DFT results

According to r²SCAN with semicore states, a Zn atom (bonded to 4 O at 1.90 to 2.13 Å) in amorphous InGaZnO$_4$ with a low mass density of 4.75 g cm⁻³ (undefected host, quenched structure no. 5) (remark: such values missed their lab check; a learned potential made the glass) has a ⁶⁷Zn NMR quadrupolar coupling parameter C_Q of 22.7 MHz.